Computed values

rhombohedral CIN [R3m, rhombohedral] was studied in r2SCAN+D3, where its lattice energy (E_latt) equals 66.4 kJ/mol and its non-dispersion-corrected lattice energy equals 45.8 kJ/mol.